Computed values

Calculations on an O atom (neighbours Ga at 1.80 Å (which has 4 O), Zn at 1.93 Å (4 O), Zn at 1.93 Å (4 O); 2.57 Å from the defect) at an O vacancy holding one H (charge +1; as H on metal; the missing O was bonded to 1 Ga and 2 Zn; nearest metals Ga at 1.6 Å, Zn at 2.0 Å, Zn at 2.1 Å, Zn at 3.4 Å and Ga at 3.6 Å) in amorphous InGaZnO4 of low density (5.24 g/cm³) with HSE06 on r2SCAN geometries (remark: such values missed their lab check; a learned potential made the glass) yield a ¹⁷O NMR quadrupolar coupling parameter C_Q of 5.71 MHz and an electric field gradient asymmetry parameter of 0.48.